formula; symmetry; case; theory; remark; result
C₄NbSi₂Ta; P3m1; uniaxial strain ∥ [112̄0]: -0.8%; DFT (r2SCAN); -; "near-Fermi-level density of states (DOS, window half-width ≈ 0.2 eV) 0.350 states/eV per atom; strain energy 0.886 meV/atom; uniaxial stress (tension positive) -2.833 GPa"
Cu₃In₂Zr₂; R3̄m; -; hybrid DFT (HSE06); -; near-Fermi-level density of states (DOS, window half-width ≈ 0.2 eV) 0.538 states/eV per atom
AuIr₂La₂; Immm; -; hybrid DFT (HSE06); -; near-Fermi-level density of states (DOS, window half-width ≈ 0.2 eV) 0.488 states/eV per atom
GaLaNi₂; R3̄m; -; TPSS; -; "near-Fermi-level density of states (DOS, window half-width ≈ 0.2 eV) 0.790 states/eV per atom; mean magnitude of the group velocity on the Fermi surface 3.667 10⁵ m/s"
AuMoZr₂; P4/mmm; -; mBEEF; -; "near-Fermi-level density of states (DOS, window half-width ≈ 0.2 eV) 0.744 states/eV per atom; mean magnitude of the group velocity on the Fermi surface 4.143 10⁵ m/s"
Ca2Rh2Ag; Immm; -; DFT-PBEsol; -; "near-Fermi-level density of states (DOS, window half-width ≈ 0.2 eV) 0.835 states/eV per atom; GH 30.16 GPa; Young's modulus (Voigt–Reuss–Hill average) 80.76 GPa; Voigt-Reuss-Hill Poisson ratio ν_VRH 0.339; longitudinal sound speed in the polycrystalline material 4.404 km s⁻¹; S-wave velocity of the polycrystalline material 2.175 km s⁻¹"
HfTaSe2Te2; P-3m1; -; SCAN+rVV10; -; near-Fermi-level density of states (DOS, window half-width ≈ 0.2 eV) 0.438 states/eV per atom
BaMg₂PtSi; I4mm; -; DFT-PBEsol; -; "near-Fermi-level density of states (DOS, window half-width ≈ 0.2 eV) 0.468 states/eV per atom; GH 25.52 GPa; Young's modulus (Voigt–Reuss–Hill average) 66.96 GPa; single-crystal elastic constant C11 100.5 GPa; single-crystal elastic constant C12 21.98 GPa; single-crystal elastic constant C13 49.20 GPa"
La₃OY; Pm3̄m; under an applied pressure of 2 GPa; DFT-PBEsol; -; near-Fermi-level density of states (DOS, window half-width ≈ 0.2 eV) 0.825 states/eV per atom
rutile tungsten(IV) oxide; -; ε_biax = -0.5% in the (100) plane; hybrid DFT (HSE06); -; near-Fermi-level density of states (DOS, window half-width ≈ 0.2 eV) 0.211 states/eV per atom
AgAl₃; P2₁/m; -; HISS; doubtful: the k-mesh, or the interpolation on it, may be too coarse; near-Fermi-level density of states (DOS, window half-width ≈ 0.2 eV) 0.359 states/eV per atom
CuGaMgRh; F4̄3m; -; r2SCAN+SOC; -; "near-Fermi-level density of states (DOS, window half-width ≈ 0.2 eV) 0.421 states/eV per atom; mean magnitude of the group velocity on the Fermi surface 7.525 10⁵ m/s"
AlCuTiZn; F4̄3m; -; rev-vdW-DF2; -; "near-Fermi-level density of states (DOS, window half-width ≈ 0.2 eV) 0.554 states/eV per atom; mean magnitude of the group velocity on the Fermi surface 3.270 10⁵ m/s"
AuBaMg₂Si; I4mm; with the lattice vectors of BaAuIn₂Si; DFT-PBEsol; -; "near-Fermi-level density of states (DOS, window half-width ≈ 0.2 eV) 0.408 states/eV per atom; free-carrier plasma energy averaged over all directions 4.197 eV; bare in-plane plasma frequency ωp,ab 3.727 eV; unscreened plasma frequency along c 5.006 eV; bulk resistivity × MFP, directional mean 18.45 10⁻¹⁶ Ω m²; ρ0λ within the basal plane 20.37 10⁻¹⁶ Ω m²"
Cu₂LaNi₃; P6/mmm; ε_biax = -2.4% in the (0001) plane; DFT (LDA); -; near-Fermi-level density of states (DOS, window half-width ≈ 0.2 eV) 0.566 states/eV per atom
GaLiPbZn₂; I4̄m2; -; DFT (LDA); -; near-Fermi-level density of states (DOS, window half-width ≈ 0.2 eV) 0.351 states/eV per atom